DFT results

La₆UO₁₂ in R-3 by r2SCAN meta-GGA -> elastic shear modulus 53 GPa, Young's modulus 140 GPa
LiMnTiO₄ in P4₃22 by r2SCAN meta-GGA -> elastic shear modulus 66 GPa, Young's modulus 169 GPa